{"compound": "Tl2Cu2HfS4", "space_group": "C2/m", "method": "r2SCAN", "remark": "doubtful", "orientationally averaged effective hole mass (harmonic average) [m0]": 0.996}
{"compound": "Ag2SiTe3", "space_group": "No. 9", "method": "r2SCAN+D3(BJ)-ATM", "orientationally averaged effective hole mass (harmonic average) [m0]": 0.217}
{"compound": "MgSnP2O8", "space_group": "C2/m", "method": "r2SCAN", "orientationally averaged effective hole mass (harmonic average) [m0]": 2.036, "median optical transition energy [eV]": 12.66}
{"compound": "K2CdGeSe2S2", "space_group": "No. 5", "method": "PBEsol+D3(BJ)", "remark": "doubtful", "orientationally averaged effective hole mass (harmonic average) [m0]": 1.076}
{"compound": "rubidium zinc phosphide (Rb4ZnP2)", "space_group": "No. 166", "method": "PBEsol", "orientationally averaged effective hole mass (harmonic average) [m0]": 1.763, "arithmetic mean of the Voigt and Reuss shear moduli [GPa]": 7.70, "Hill Young's modulus EH [GPa]": 19.96, "elastic tensor component C11 [GPa]": 28.82, "elastic tensor component C12 [GPa]": 10.64, "elastic tensor component C13 [GPa]": 7.40}
{"compound": "CaMgHg2Zn3S7", "space_group": "No. 8", "method": "r2SCAN", "orientationally averaged effective hole mass (harmonic average) [m0]": 0.584, "mixing energy relative to Mg2Hg2Zn3S7 and Ca2Hg2Zn3S7 in the Cm structure [meV per atom]": 5.113}
{"compound": "cadmium zinc sulfide (Cd3ZnS4)", "space_group": "No. 8", "method": "PBEsol", "orientationally averaged effective hole mass (harmonic average) [m0]": 0.306}
{"compound": "Ba4Zn4P2BiSbO2", "space_group": "No. 1", "method": "PBEsol", "remark": "doubtful: it relaxed to a cell whose proportions differ from the given one's by over 8%", "orientationally averaged effective hole mass (harmonic average) [m0]": 0.186, "mixing energy relative to Ba2Zn2PSbO and Ba2Zn2PBiO in the Cm structure [meV per atom]": 0.424}
{"compound": "tantalum vanadium oxide (Ta3VO10)", "space_group": "No. 1", "method": "PBEsol", "orientationally averaged effective hole mass (harmonic average) [m0]": 4.190, "mixing energy relative to Ta2O5 and V2O5 in the C2/c structure [meV per atom]": 17.75}
{"compound": "P2S3", "space_group": "No. 31", "system": "free-standing 2D crystal, layer count 1", "method": "r2SCAN+D3(BJ)", "remark": "doubtful", "orientationally averaged effective hole mass (harmonic average) [m0]": 1.557}
{"compound": "silver zinc bromide (Ag2ZnBr4)", "space_group": "No. 111", "method": "BLYP", "orientationally averaged effective hole mass (harmonic average) [m0]": 0.982, "arithmetic mean of the Voigt and Reuss shear moduli [GPa]": 4.57, "Hill Young's modulus EH [GPa]": 12.67, "elastic tensor component C11 [GPa]": 22.75, "elastic tensor component C12 [GPa]": 13.91, "elastic tensor component C13 [GPa]": 18.10}
{"compound": "CaMgP2Se6", "space_group": "No. 146", "system": "free-standing 2D crystal, 4-layer stack", "method": "MGGAC", "orientationally averaged effective hole mass (harmonic average) [m0]": 0.969}
{"compound": "indium gallium selenide (InGa3Se4)", "space_group": "No. 10", "method": "r2SCAN+D4", "orientationally averaged effective hole mass (harmonic average) [m0]": 0.330}
{"compound": "Cd4ZnSe2S2Te", "space_group": "No. 5", "method": "r2SCAN", "remark": "doubtful", "orientationally averaged effective hole mass (harmonic average) [m0]": 0.309}
{"compound": "γ-H4NBr", "space_group": "No. 129", "method": "HSE06+D3", "remark": "doubtful", "orientationally averaged effective hole mass (harmonic average) [m0]": 1.287}
{"compound": "Mo5S3Se7", "space_group": "No. 8", "system": "free-standing 2D crystal, layer count 1", "method": "r2SCAN+D3(BJ)", "orientationally averaged effective hole mass (harmonic average) [m0]": 0.594}
{"compound": "LaCrCl2F4", "space_group": "I4/mmm", "method": "PBEsol+U", "remark": "doubtful", "orientationally averaged effective hole mass (harmonic average) [m0]": 3.637}
{"compound": "ThNiPb", "space_group": "F-43m", "method": "r2SCAN+rVV10", "remark": "doubtful", "orientationally averaged effective hole mass (harmonic average) [m0]": 0.327}
{"compound": "SrCa2Te3", "space_group": "Immm", "method": "PBEsol", "orientationally averaged effective hole mass (harmonic average) [m0]": 0.315, "arithmetic mean of the Voigt and Reuss shear moduli [GPa]": 23.78, "Hill Young's modulus EH [GPa]": 59.27, "νH": 0.246, "longitudinal sound speed in the polycrystalline material [km/s]": 3.904}
{"compound": "Cd3HgSe3S", "space_group": "No. 38", "method": "r2SCAN", "orientationally averaged effective hole mass (harmonic average) [m0]": 0.165, "arithmetic mean of the Voigt and Reuss shear moduli [GPa]": 15.17, "Hill Young's modulus EH [GPa]": 41.56, "mixing energy relative to Cd3HgS4 and Cd3HgSe4 in the Amm2 structure [meV per atom]": 9.407, "νH": 0.370, "longitudinal sound speed in the polycrystalline material [km/s]": 3.520}
{"compound": "SnGeSe2", "space_group": "No. 14", "system": "free-standing 2D crystal, layer count 1", "method": "r2SCAN", "orientationally averaged effective hole mass (harmonic average) [m0]": 0.245}
{"compound": "barium tantalum oxide (Ba2Ta2O7)", "space_group": "No. 12", "method": "MGGAC", "remark": "doubtful", "orientationally averaged effective hole mass (harmonic average) [m0]": 2.677}
{"compound": "cesium rubidium thallium chloride (CsRb3Tl2Cl10)", "space_group": "No. 25", "method": "TASK", "remark": "doubtful", "orientationally averaged effective hole mass (harmonic average) [m0]": 2.242}
{"compound": "yttrium bismuth copper oxide (YBi2Cu3O6)", "space_group": "No. 12", "method": "LDA", "remark": "doubtful", "orientationally averaged effective hole mass (harmonic average) [m0]": 1.308}
{"compound": "HgZn4STe4", "space_group": "No. 44", "method": "LDA", "orientationally averaged effective hole mass (harmonic average) [m0]": 0.131}
{"compound": "InAl5Sb2As4", "space_group": "Pm", "method": "TPSS", "orientationally averaged effective hole mass (harmonic average) [m0]": 0.200}
{"compound": "CuAg3Cd2Ge2S4Se4", "space_group": "C2", "method": "r2SCAN", "orientationally averaged effective hole mass (harmonic average) [m0]": 0.268, "mixing energy relative to Cu2CdGeS2Se2 and Ag2CdGeS2Se2 in the Fmm2 structure [meV per atom]": 4.918}
{"compound": "MgLaInSiO6", "space_group": "No. 82", "method": "rMS-RPBEl", "remark": "doubtful", "orientationally averaged effective hole mass (harmonic average) [m0]": 3.163}
{"compound": "SnO2", "space_group": "P63/mmc", "method": "HSE06", "remark": "doubtful", "orientationally averaged effective hole mass (harmonic average) [m0]": 3.604}
{"compound": "K4As3PH4", "space_group": "No. 1", "method": "PBEsol", "remark": "doubtful", "orientationally averaged effective hole mass (harmonic average) [m0]": 1.642}
{"compound": "potassium rubidium gold bromide (KRb5Au2Br4)", "space_group": "No. 12", "method": "PBEsol", "remark": "doubtful", "orientationally averaged effective hole mass (harmonic average) [m0]": 2.457}
{"compound": "Ba4Cu8TeSe7", "space_group": "No. 6", "method": "PBEsol", "orientationally averaged effective hole mass (harmonic average) [m0]": 0.265, "mixing energy relative to BaCu2Te2 and BaCu2Se2 in the Pnma structure [meV per atom]": 13.77}